* bare Cu(111) surface, reaction [C4H10O3Si]H* + RuO4 → [C4H10O3Si]ORuO2(OH)* at a full inhibitor layer of butyltrihydroxysilane (bound by Si(nBu)(OH)3 → SiC4H11O3* + ½ H2; 5.4 per nm²), 1.48 nm² cell, gas at 10 Pa: transition-state theory on optB88-vdW//r2SCAN+rVV10 (remark: not checked against measurements; the reference layer relaxed to a lower form; with estimated vibrations) log10 of the net rate per site in s⁻¹ at 150 °C, ignoring competing reactions -9.2, log10 of the net rate per site in s⁻¹ at 250 °C, ignoring competing reactions -7.4, log10 of the net rate per site in s⁻¹ at 350 °C, ignoring competing reactions -6.7
* a-HfO2 (6.7 OH/nm²), MoO2Cl2 adsorbed on a full inhibitor layer of bis(dimethylamino)dimethylsilane (bound by SiMe2(NMe2)2 + H* → SiC4H12N* + C2H7N; 1.7 per nm²), less one molecule per cell,, 1.19 nm² cell, gas at 10 Pa: transition-state theory on HSE06-D3(BJ)//r2SCAN+rVV10 (remark: not checked against measurements; one patch of a glass that a learned potential made; with estimated vibrations) base-10 logarithm of the equilibrium fractional coverage of the intact adsorbate at 400 °C, without reactions -2.4
* amorphous Si3N4 with 4.3 NH2 and 4.3 NH per nm², carrying the product of N-H* + Ru(cymene)(chd) → N-Ru(cymene)(chd·H)*, reaction Ru(cymene)(chd·H)* + H2 → Ru(chd·H)(H2)* + cymene (with the co-reactant's H-H bond parted), 1.16 nm² cell, gas at 10 Pa: transition-state theory on rev-vdW-DF2//r2SCAN+rVV10 (remark: not checked against measurements; a lower path may exist; crowded by its periodic images; its edge-sharing tetrahedra may be unusually reactive; one patch of a glass that a learned potential made; the reference surface relaxed to a lower form; the saddle covers only part of the step; the slab has a lower form; the surface rearranged as it relaxed; with estimated vibrations) Arrhenius activation energy of the surface reaction starting from the adsorbed state at 250 °C 0.80 eV, log k (base 10, k in s⁻¹) for the surface reaction from the adsorbed state at 250 °C 3.7, log10 of the back-reaction rate constant in s⁻¹ at 250 °C 2.8, log10 of the reaction probability at 250 °C -10.0
* bare TiN(100), tricarbonyl(trimethylenemethane)ruthenium adsorbed on a full inhibitor layer of phenylphosphonic acid (bound by PhPO3H2 → PC6H6O3* + ½ H2; 4.5 per nm²), 1.78 nm² cell: r2SCAN+rVV10 (remark: its electronic state is in doubt) closest C···H contact, C of the molecule to H of an inhibitor 2.64 Å, h(Ru) of the precursor above the uppermost heavy atom of the unperturbed layer 3.3 Å, sum of the Bader net atomic charges over the adsorbed molecule 0.00 e